{"formula": "YVCu₂Te₄ (yttrium vanadium copper telluride)", "sg": "P2/m", "xc": "HSE06", "formation energy per atom [eV/atom]": -0.80}
{"formula": "AgAu₃In₈ intermetallic", "sg": "Pm3̄m", "xc": "PBEsol", "formation energy per atom [eV/atom]": -0.19}
{"formula": "Cd2Hg2ZnS5", "sg": "R3m", "case": "-1.5% biaxial strain in the (0001) plane", "xc": "r2SCAN+D4", "calculated E_g (direct) [eV]": 0.573}
{"formula": "Ga4In2PSb5", "sg": "P3m1", "xc": "SCAN", "cell volume per atom [A^3/atom]": 29.2}
{"formula": "VPd₃Se₄ (vanadium palladium selenide)", "sg": "P4̄3m", "xc": "mBEEF", "formation energy per atom [eV/atom]": -0.48}
{"formula": "Al5 As1 P4", "sg": "I4̄m2", "xc": "GFN1-xTB (tight binding)", "cell volume per atom [A^3/atom]": 21.5}
{"formula": "In1 P4 Sn1 Tl1 Zn1", "sg": "I4̄", "xc": "PBEsol", "formation energy per atom [eV/atom]": -0.09}
{"formula": "NiAu intermetallic", "sg": "P4/nmm", "case": "at a pressure of 6 GPa", "xc": "PBEsol", "remark": "without LO-TO splitting", "ω_max(Γ) [cm-1]": 254}
{"formula": "YAlN₂ (yttrium aluminum nitride)", "sg": "P3m1", "case": "uniaxially strained by +3% along [11̄00], zero transverse strain", "xc": "GW (G0W0@r2SCAN)", "calculated E_g (direct) [eV]": 3.296}
{"formula": "Li₂BaTiO₄ (lithium barium titanium oxide)", "sg": "I4̄2m", "xc": "rigid-ion Morse (force field)", "Voigt–Reuss–Hill shear modulus [GPa]": 29.51, "Young's modulus E in the Hill approximation [GPa]": 77.99, "elastic stiffness coefficient c11 [GPa]": 125.9, "elastic stiffness coefficient c12 [GPa]": 71.52, "elastic stiffness coefficient c13 [GPa]": 40.65, "elastic stiffness coefficient c33 [GPa]": 106.9}
{"formula": "AlSb (aluminum antimonide)", "sg": "P6₃/mmc", "xc": "LDA", "lowest optical phonon frequency at Γ (imaginary shown as negative) [cm-1]": 104.6}
{"formula": "PbCd2S3", "sg": "Imm2", "xc": "N12", "CBM effective mass [mₑ]": 0.73}
{"formula": "ZnPbSnSe₃ (zinc lead tin selenide)", "sg": "P3m1", "xc": "PET-MAD-S 1.6 (machine-learned potential)", "remark": "doubtful: it relaxed to a cell whose proportions differ from the given one's by over 8%; without LO-TO splitting", "ω_max(Γ) [cm-1]": 203}
{"formula": "Bi1 Lu2 N1", "sg": "P4/nmm", "case": "fixed La₂NBi cell", "xc": "r²SCAN", "electronic DOS in a window of about ±0.2 eV centered on the Fermi energy [states/eV per atom]": 0.068}
{"formula": "YAl₂GaN₄ (yttrium aluminum gallium nitride)", "sg": "Pm", "xc": "RPA@r2SCAN", "formation energy per atom [eV/atom]": -1.20}
{"formula": "Ta₃Pt₄ intermetallic", "sg": "I4/mmm", "xc": "PBEsol", "electronic DOS in a window of about ±0.2 eV centered on the Fermi energy [states/eV per atom]": 0.482, "Voigt–Reuss–Hill shear modulus [GPa]": 85.06, "Young's modulus E in the Hill approximation [GPa]": 230.4, "elastic stiffness coefficient c11 [GPa]": 317.6, "elastic stiffness coefficient c12 [GPa]": 278.4, "elastic stiffness coefficient c13 [GPa]": 190.0}
{"formula": "rhombohedral LaAlO₃", "case": "uniaxial strain ε = +0.8% along [0001]", "experiment": "unstrained LaAlO3 (perovskite, R-3c): band gap = 5.6 eV", "xc": "MS1", "calculated E_g (direct) [eV]": 4.633}
{"formula": "C2 N3 Ta2 Ti3", "sg": "P3m1", "xc": "PBEsol+DMFT", "long-time d-shell moment in the paramagnet (maximum over sites) [μB]": 0.231, "largest instantaneous d-electron local moment [μB]": 1.454, "mass enhancement factor": 1.170}
{"formula": "Pd₂B (palladium boride)", "sg": "C2/m", "xc": "HSE06", "electronic DOS in a window of about ±0.2 eV centered on the Fermi energy [states/eV per atom]": 0.284}
{"formula": "ScPdPtZn intermetallic", "sg": "F4̄3m", "xc": "HSE06", "cell volume per atom [A^3/atom]": 16.0}
{"formula": "CaAgRhH₆ (calcium silver rhodium hydride)", "sg": "F4̄3m", "case": "uniaxially strained by +1.5% along [001], zero transverse strain", "xc": "r²SCAN", "calculated E_g (direct) [eV]": 3.486}
{"formula": "Bi4 S1 Se1 Te4", "sg": "P2/m", "xc": "r2SCAN+rVV10", "formation energy per atom [eV/atom]": -0.35}
{"formula": "Ga₄AlAs₅ (gallium aluminum arsenide)", "sg": "I4̄", "xc": "PET-OMat-S+D3(BJ) (machine-learned potential)", "cell volume per atom [A^3/atom]": 22.9}
{"formula": "LiIrTe2", "sg": "R-3m", "xc": "r²SCAN", "density ρ [g/cm3]": 8.090, "nearest-neighbor distance averaged over all atoms [Å]": 2.777, "a-axis lattice constant [Å]": 4.018, "unit cell dimension c [Å]": 20.01, "average Te-site bond length (6 nearest neighbors) [Å]": 2.868}
{"formula": "CdLa₂PbO₆ (cadmium lanthanum lead oxide)", "sg": "R3", "xc": "LDA", "cell volume per atom [A^3/atom]": 14.6}
{"formula": "Ca3 I3 P1", "sg": "Pm", "case": "fixed Cd₃PI₃ cell", "xc": "r²SCAN", "lowest optical phonon frequency at Γ (imaginary shown as negative) [cm-1]": 29.03, "⟨ε_∞⟩": 4.335, "long-wavelength index of refraction (isotropic average)": 2.082}
{"formula": "Ag4Pb2S2Te3Se", "sg": "P1", "xc": "PBEsol", "cell volume per atom [A^3/atom]": 29.3}
{"formula": "YScAg", "sg": "I4mm", "xc": "r²SCAN", "formation energy per atom [eV/atom]": -0.15}
{"formula": "Ti₂InN (titanium indium nitride)", "sg": "R3̄m", "experiment": "Ti2InN (Cr2AlC type, P63/mmc): band gap = 0 eV (a metal, no gap)", "xc": "HSE03", "calculated band gap [eV]": 0.00}
{"formula": "Al2 In2 N3 Sb1", "sg": "Cm", "xc": "r2SCAN+SOC", "electronic DOS in a window of about ±0.2 eV centered on the Fermi energy [states/eV per atom]": 0.164}
{"formula": "RbAgTiF₆ (rubidium silver titanium fluoride)", "sg": "P312", "xc": "AM05", "cell volume per atom [A^3/atom]": 19.3}
{"formula": "ScCu2GaO4", "sg": "P-3m1", "xc": "r²SCAN", "cell volume per atom [A^3/atom]": 11.9}